Calculated properties

Formula & System & Method & Remark & Result \\
\hline
reaction of the OH⁻ anion with Si(OSiH₃)F₂–OSiH₃ (model compound for SiO₂) that cleaves the Si–O linkage in water & no extra explicit waters, [etchant] = 1 mol/L, by an associative mechanism & PBE0-D3(BJ)/SMD//B3LYP-D4 & this method missed its lab check; the change with temperature is unreliable; with so few waters the barrier may be far off & base-10 logarithm of the per-bond Eyring rate in s⁻¹ at 80 °C and an etchant concentration of 1 mol L⁻¹ 2.8 \\
aqueous cleavage of the Si-Ge bond of Si(OH)-Ge at a corner of a ten-atom cage cut from silicon and capped with H, as on a (111) face, with Si elsewhere (a cluster model of SiGe) by HF & explicit solvation by 3 further H2O, 1 mol dm⁻³ etchant, by an associative mechanism & r2SCAN-D4/SMD//B3LYP-D4 & this method missed its lab check; the change with temperature is unreliable; rough, as its top isn't a saddle; ωB97M-V's barriers for Ge and SiGe are far above those from measured etch rates & base-10 logarithm of the per-bond Eyring rate in s⁻¹ at 80 °C and an etchant concentration of 1 mol L⁻¹ 2.1 \\
aqueous oxidation of the Si-Sb bond of SiH2(OH)-SbH2 (a cluster model of antimony-doped silicon) by H2SO5 & one-step oxidation by 1 molar preassociated etchant with 3 added explicit waters & r2SCAN-D4/SMD//B3LYP-D4 & this method missed its lab check; the change with temperature is unreliable; a lower path may exist & log10 of the Eyring rate constant per bond (s⁻¹) at 80 °C and 1 M preassociated etchant 3.6; log10 of the Eyring rate constant per bond (s⁻¹) at 130 °C and 1 M preassociated etchant 3.6 \\
aqueous cleavage of the Si-O bond of Si(OSi(OH)3)F2-OSi(OH)3 (a cluster model of SiO2) by acid hydrolysis with H3O⁺ & explicit solvation by 3 further H2O, 1 mol dm⁻³ etchant, by an associative mechanism & LC-ωPBE-D3(BJ)/SMD//B3LYP-D4 & this method missed its lab check; the change with temperature is unreliable; probably too high, as the hydronium must stay beside the bond & base-10 logarithm of the per-bond Eyring rate in s⁻¹ at 80 °C and an etchant concentration of 1 mol L⁻¹ -0.6; base-10 logarithm of the per-bond Eyring rate in s⁻¹ at 160 °C and an etchant concentration of 1 mol L⁻¹ -0.2 \\
rupture of the Si–O linkage of Si(C₂H₅)(CH₃)₂–OSiH₃ by aqueous F⁻, as a cluster model of a silylated oxide or low-k film & explicit solvation by 3 further H2O, 1 mol dm⁻³ etchant, by an associative mechanism & LC-ωPBE-D3(BJ)/SMD//B3LYP-D4 & this method missed its lab check; the change with temperature is unreliable & base-10 logarithm of the per-bond Eyring rate in s⁻¹ at 80 °C and an etchant concentration of 1 mol L⁻¹ -3.6 \\
the aqueous cleavage of the Sn-N bond of SnF3-NHSn(OH)3 (a cluster model of the oxidised surface of a nitride of Sn) by acid hydrolysis with H3O⁺ & 3 further explicit waters, etchant at 1 mol/L, hydrolysis & LC-ωPBE-D3(BJ)/SMD//B3LYP-D4 & this method missed its lab check; the change with temperature is unreliable; the metal has fewer neighbors than in many solids, so may react far more easily than its film; the metal may hold too few waters; ωB97M-V's barriers on metals are below measured ones; forms with a further bridge, which can be much lower, were left out & base-10 logarithm of the per-bond Eyring rate in s⁻¹ at 80 °C and an etchant concentration of 1 mol L⁻¹ -1.2; base-10 logarithm of the per-bond Eyring rate in s⁻¹ at 160 °C and an etchant concentration of 1 mol L⁻¹ 1.4 \\
the aqueous cleavage of the Si-Si bond of Si(NH2)3-SiH3 (a cluster model of silicon-rich nitride) by HF2⁻ & 3 further explicit waters, etchant at 1 mol/L, associative path & PBE0-D3(BJ)/SMD//B3LYP-D4 & this method missed its lab check; the change with temperature is unreliable; probably overstates the barrier, as another protonated group would leave first; a lower path may exist & base-10 logarithm of the per-bond Eyring rate in s⁻¹ at 80 °C and an etchant concentration of 1 mol L⁻¹ 2.6 \\
the aqueous cleavage of the In-O bond of InF2(H2O)-OIn(OH)2(H2O) (a cluster model of In2O3) by OH⁻ & 3 further explicit waters, etchant at 1 mol/L, hydrolysis & LC-ωPBE-D3(BJ)/SMD//B3LYP-D4 & this method missed its lab check; the change with temperature is unreliable; the metal has fewer neighbors than in many solids, so may react far more easily than its film; the metal may hold too few waters; ωB97M-V's barriers on metals are below measured ones; forms with a further bridge, which can be much lower, were left out & base-10 logarithm of the per-bond Eyring rate in s⁻¹ at 80 °C and an etchant concentration of 1 mol L⁻¹ 8.4 \\
aqueous cleavage of the Si-H bond of Si(CH3)3-H (a cluster model of hydrogen-rich SiC or SiCO) by HF & reactants plus 3 explicit H2O, etchant conc. 1 M, direct non-adduct route & DLPNO-CCSD(T)/CBS//B3LYP-D4 plus ωB97M-V/SMD solvation & this method missed its lab check; the change with temperature is unreliable & base-10 logarithm of the per-bond Eyring rate in s⁻¹ at 80 °C and an etchant concentration of 1 mol L⁻¹ -9.6 \\
aqueous Sc(OH)F(H₂O)-OSc(OH)₂(H₂O) + H₃PO₄ reaction (Sc–O cleavage, Sc₂O₃ cluster model) & explicit solvation by 3 further H2O, 1 mol dm⁻³ etchant, mechanism in which the metal first coordinates the new ligand & PBE0-D3(BJ)/SMD//B3LYP-D4 & this method missed its lab check; the change with temperature is unreliable; the metal has fewer neighbors than in many solids, so may react far more easily than its film; the metal may hold too few waters; ωB97M-V's barriers on metals are below measured ones; forms with a further bridge, which can be much lower, were left out & base-10 logarithm of the per-bond Eyring rate in s⁻¹ at 80 °C and an etchant concentration of 1 mol L⁻¹ 5.4; base-10 logarithm of the per-bond Eyring rate in s⁻¹ at 160 °C and an etchant concentration of 1 mol L⁻¹ 6.7 \\
Si-N bond breaking by acid hydrolysis (H₃O⁺ in water, Si3N4 cluster model Si(OH)₃-NHSiH₃) & no extra explicit waters, [etchant] = 1 mol/L, by an associative mechanism & DLPNO-CCSD(T)/CBS//B3LYP-D4 plus ωB97M-V/SMD solvation & this method missed its lab check; the change with temperature is unreliable; with so few waters the barrier may be far off; ωB97M-V's Si-N barriers are far below those from measured etch rates & base-10 logarithm of the per-bond Eyring rate in s⁻¹ at 80 °C and an etchant concentration of 1 mol L⁻¹ 4.4; base-10 logarithm of the per-bond Eyring rate in s⁻¹ at 160 °C and an etchant concentration of 1 mol L⁻¹ 5.9 \\
the aqueous oxidation of the Si-H bond of Si(SiH3)(PH2)(OH)-H (a cluster model of silicon with phosphorus) by peracetic acid & 3 further explicit waters, etchant at 1 mol/L, multistep oxidation & r2SCAN-D4/SMD//B3LYP-D4 & this method missed its lab check; the change with temperature is unreliable & base-10 logarithm of the per-bond Eyring rate in s⁻¹ at 80 °C and an etchant concentration of 1 mol L⁻¹ 2.3 \\
the aqueous cleavage of the Ti-O bond of TiF3-OSi(OH)3 (a cluster model of a silicate of Ti) by H2O2 (keeping its O-O bond) & 3 further explicit waters, etchant at 1 mol/L, a path on which the metal first binds the new group & ωB97M-V/C-PCM//B3LYP-D4 & this method missed its lab check; the change with temperature is unreliable; the metal has fewer neighbors than in many solids, so may react far more easily than its film; the metal may hold too few waters; ωB97M-V's barriers on metals are below measured ones; forms with a further bridge, which can be much lower, were left out & base-10 logarithm of the per-bond Eyring rate in s⁻¹ at 80 °C and an etchant concentration of 1 mol L⁻¹ 5.8 \\
reaction SiF₃-Si(OH)₃ + HF (Si-Si cleavage, aqueous, Si cluster model) & explicit solvation by 3 further H2O, 1 mol dm⁻³ etchant, by an associative mechanism & r2SCAN-D4/SMD//B3LYP-D4 & this method missed its lab check; the change with temperature is unreliable & base-10 logarithm of the per-bond Eyring rate in s⁻¹ at 80 °C and an etchant concentration of 1 mol L⁻¹ -2.4 \\
the aqueous oxidation of the Si-Ge bond of Si(GeH3)(OH)2-GeH3 (a cluster model of SiGe) by HO2⁻ & 1 further explicit water, etchant at 1 mol/L, multistep oxidation & r2SCAN-D4/SMD//B3LYP-D4 & this method missed its lab check; the change with temperature is unreliable; with so few waters the barrier may be far off; ωB97M-V's barriers for Ge and SiGe are far above those from measured etch rates & base-10 logarithm of the per-bond Eyring rate in s⁻¹ at 80 °C and an etchant concentration of 1 mol L⁻¹ 8.2 \\
Si-Si scission by F⁻(aq) (Si model cluster: SiH₂F-SiH₃) & explicit solvation by 3 further H2O, 1 mol dm⁻³ etchant, by an associative mechanism & LC-ωPBE-D3(BJ)/SMD//B3LYP-D4 & this method missed its lab check; rough, as its top isn't a saddle & base-10 logarithm of the per-bond Eyring rate in s⁻¹ at 25 °C and an etchant concentration of 1 mol L⁻¹ -1.8 \\
the aqueous cleavage of the Si-Si bond of SiH(OSiH3)2-SiH3 (a cluster model of silicon's native oxide) by water (helped by NH3) & 3 further explicit waters, etchant at 1 mol/L, associative path & ωB97M-V/C-PCM//B3LYP-D4 & this method missed its lab check; the change with temperature is unreliable & base-10 logarithm of the per-bond Eyring rate in s⁻¹ at 80 °C and an etchant concentration of 1 mol L⁻¹ 2.8 \\
Zr–O bond cleavage in ZrF₃-OZr(OH)₃ (a cluster model of ZrO₂) by HF together with H₃O⁺ in aqueous solution & 3 additional explicit water molecules, 1 M preassociated etchant, incoming ligand binds to the metal first & LC-ωPBE-D3(BJ)/SMD//B3LYP-D4 & this method missed its lab check; the change with temperature is unreliable; the metal has fewer neighbors than in many solids, so may react far more easily than its film; the metal may hold too few waters; ωB97M-V's barriers on metals are below measured ones; forms with a further bridge, which can be much lower, were left out & log10 of the Eyring rate constant per bond (s⁻¹) at 80 °C and 1 M preassociated etchant 6.4 \\
the aqueous cleavage of the Ge-O bond of Ge(OH)3-OGe(OH)3 (a cluster model of GeO2) by H3PO4 & 4 further explicit waters, etchant at 1 mol/L, associative path & PBE0-D3(BJ)/SMD//B3LYP-D4 & this method missed its lab check; the change with temperature is unreliable & base-10 logarithm of the per-bond Eyring rate in s⁻¹ at 80 °C and an etchant concentration of 1 mol L⁻¹ 6.6; base-10 logarithm of the per-bond Eyring rate in s⁻¹ at 160 °C and an etchant concentration of 1 mol L⁻¹ 5.3 \\
reaction in which H₂O₂ in water oxidizes the silicon–germanium bond of the SiGe model cluster Si(OH)₃-Ge(SiH₃)₃ & 1 M etchant, +3 explicit H2O, multi-step oxidation & ωB97M-V/C-PCM//B3LYP-D4 & this method missed its lab check; the change with temperature is unreliable; ωB97M-V's barriers for Ge and SiGe are far above those from measured etch rates & base-10 logarithm of the per-bond Eyring rate in s⁻¹ at 80 °C and an etchant concentration of 1 mol L⁻¹ -1.7 \\
aqueous Ge–Ge bond scission in the Ge model cluster GeH₂(GeH₃)–GeH₃ by HF & reactants plus 6 explicit H2O, etchant conc. 1 M, direct non-adduct route & PBE0-D3(BJ)/SMD//B3LYP-D4 & this method missed its lab check; the change with temperature is unreliable; ωB97M-V's barriers for Ge and SiGe are far above those from measured etch rates & base-10 logarithm of the per-bond Eyring rate in s⁻¹ at 80 °C and an etchant concentration of 1 mol L⁻¹ -12.6 \\
hydrolytic Si–O bond scission by water alone in aqueous SiF₃-OSn(OH)₃ (a molecular model of tin silicate) & pure water, 3 explicit water molecules added, via the associative pathway & LC-ωPBE-D3(BJ)/SMD//B3LYP-D4 & this method missed its lab check; the change with temperature is unreliable; the metal has fewer neighbors than in many solids, so may react far more easily than its film; the metal may hold too few waters; forms with a further bridge, which can be much lower, were left out & log10 k (Eyring, per bond, k in s⁻¹, 80 °C, pure water) 7.4; log10 k (Eyring, per bond, k in s⁻¹, 160 °C, pure water) 8.1 \\
the aqueous cleavage of the Zr-O bond of Zr(OH)3-OZr(OH)3 (a cluster model of ZrO2) by water & 4 further explicit waters, in pure water, hydrolysis & PBE0-D3(BJ)/SMD//B3LYP-D4 & this method missed its lab check; the change with temperature is unreliable; the metal has fewer neighbors than in many solids, so may react far more easily than its film; the metal may hold too few waters; ωB97M-V's barriers on metals are below measured ones; forms with a further bridge, which can be much lower, were left out & log10 k (Eyring, per bond, k in s⁻¹, 80 °C, pure water) 6.1; log10 k (Eyring, per bond, k in s⁻¹, 160 °C, pure water) 7.3 \\
the aqueous cleavage of the Si-O bond of Si(OSiH3)2(OH)-OH (a cluster model of SiO2) by water (helped by H3PO4) & 3 further explicit waters, etchant at 1 mol/L, associative path & LC-ωPBE-D3(BJ)/SMD//B3LYP-D4 & this method missed its lab check; the change with temperature is unreliable & base-10 logarithm of the per-bond Eyring rate in s⁻¹ at 80 °C and an etchant concentration of 1 mol L⁻¹ 0.1; base-10 logarithm of the per-bond Eyring rate in s⁻¹ at 160 °C and an etchant concentration of 1 mol L⁻¹ 0.4 \\
bond-breaking attack by aqueous F⁻, with NH₄⁺ present, on the Si–C bond of the low-k SiOCH model cluster Si(OSiH₃)(OH)₂–CH₃ & microsolvated by 3 additional H2O, c(preassociated etchant) = 1 mol/L, associative path & LC-ωPBE-D3(BJ)/SMD//B3LYP-D4 & this method missed its lab check; the change with temperature is unreliable & log10 of the Eyring rate constant per bond (s⁻¹) at 80 °C and 1 M preassociated etchant -14.9 \\
reaction of the F⁻ anion with In(OH)F(H₂O)–NHIn(OH)₂(H₂O) (model compound for InN) that cleaves the In–N linkage in water & explicit solvation by 3 further H2O, 1 mol dm⁻³ etchant, mechanism in which the metal first coordinates the new ligand & LC-ωPBE-D3(BJ)/SMD//B3LYP-D4 & this method missed its lab check; the metal has fewer neighbors than in many solids, so may react far more easily than its film; the metal may hold too few waters; ωB97M-V's barriers on metals are below measured ones; forms with a further bridge, which can be much lower, were left out & base-10 logarithm of the per-bond Eyring rate in s⁻¹ at 25 °C and an etchant concentration of 1 mol L⁻¹ 0.5 \\
the aqueous cleavage of the Si-O bond of Si(CH3)(OH)2-OSiH3 (a cluster model of a low-k organosilicate) by water & 2 further explicit waters, in pure water, associative path & r2SCAN-D4/SMD//B3LYP-D4 & this method missed its lab check; the change with temperature is unreliable & log10 k (Eyring, per bond, k in s⁻¹, 80 °C, pure water) -3.5; log10 k (Eyring, per bond, k in s⁻¹, 160 °C, pure water) -2.4 \\
aqueous cleavage of the Si-O bond of Si(NH2)3-OSiH3 (a cluster model of silicon oxynitride) by HO2⁻ (keeping its O-O bond) & explicit solvation by 3 further H2O, 1 mol dm⁻³ etchant, by an associative mechanism & LC-ωPBE-D3(BJ)/SMD//B3LYP-D4 & this method missed its lab check; the change with temperature is unreliable; probably overstates the barrier, as another protonated group would leave first & base-10 logarithm of the per-bond Eyring rate in s⁻¹ at 80 °C and an etchant concentration of 1 mol L⁻¹ 2.4 \\
aqueous oxidation of the Si-Si bond of SiH(OH)-SiH2 in the ring SiH(OH)(SiH2)3 (a cluster model of amorphous silicon) by H2O2 & 1 M etchant, +3 explicit H2O, multi-step oxidation & ωB97M-V/C-PCM//B3LYP-D4 & this method missed its lab check; the change with temperature is unreliable & base-10 logarithm of the per-bond Eyring rate in s⁻¹ at 80 °C and an etchant concentration of 1 mol L⁻¹ -1.5 \\
aqueous Zn(OH)(H₂O)₂-SH + HF reaction (Zn–S cleavage, ZnS cluster model) & explicit solvation by 3 further H2O, 1 mol dm⁻³ etchant, mechanism in which the metal first coordinates the new ligand & r2SCAN-D4/SMD//B3LYP-D4 & this method missed its lab check; the change with temperature is unreliable; the metal has fewer neighbors than in many solids, so may react far more easily than its film; the metal may hold too few waters; ωB97M-V's barriers on metals are below measured ones & base-10 logarithm of the per-bond Eyring rate in s⁻¹ at 80 °C and an etchant concentration of 1 mol L⁻¹ 3.1 \\
H₂O₂-driven Ga–P bond oxidation involving H₃O⁺ in aqueous medium for a cluster mimicking GaP (Ga(OH)₂(H₂O)-PH₂) & 3 additional explicit water molecules, 1 M preassociated etchant, stepwise oxidation & LC-ωPBE-D3(BJ)/SMD//B3LYP-D4 & this method missed its lab check; the change with temperature is unreliable; the metal has fewer neighbors than in many solids, so may react far more easily than its film; the metal may hold too few waters; ωB97M-V's barriers on metals are below measured ones & log10 of the Eyring rate constant per bond (s⁻¹) at 80 °C and 1 M preassociated etchant -4.4 \\
aqueous cleavage of the Si-N bond of Si(NHSiH₃)₂F-NHSiH₃ (a cluster model of silicon nitride) by acetic acid & explicit solvation by 3 further H2O, 1 mol dm⁻³ etchant, by an associative mechanism & LC-ωPBE-D3(BJ)/SMD//B3LYP-D4 & this method missed its lab check; the change with temperature is unreliable; ωB97M-V's Si-N barriers are far below those from measured etch rates & base-10 logarithm of the per-bond Eyring rate in s⁻¹ at 80 °C and an etchant concentration of 1 mol L⁻¹ 3.0 \\